Simulation summary

α-quartz SiO2, boron dopant on a silicon site next to a tin dopant on a silicon site, charge 0, spin 1/2, about C1 symmetry, nucleus: O with 1 B at 1.50 Å and 1 Sn at 1.97 Å, with the most spin | DD-PBE0 on HSE06 geometries | ¹⁷O A_iso: -74.5 MHz | A_dip(¹⁷O) (A∥ = A_iso + 2A_dip): -92.6 MHz | net spin within the atom's Voronoi cell: 0.579 electrons
baddeleyite-type HfO2, tin dopant on a hafnium site, charge +1, spin 1/2, about C1 symmetry, nucleus: O with 2 Hf at 2.05 to 2.08 Å and 1 Sn at 2.10 Å, 2.71 Å from the atom with the most spin | DFT-HSE06 | ¹⁷O A_iso: -4.35 MHz | A_dip(¹⁷O) (A∥ = A_iso + 2A_dip): -6.93 MHz | ¹⁷O NQCC: -1.70 MHz | quadrupolar asymmetry parameter ηQ: 0.68 | net spin within the atom's Voronoi cell: 0.037 electrons | PAW-sphere s spin population of the atom: 0.001 electrons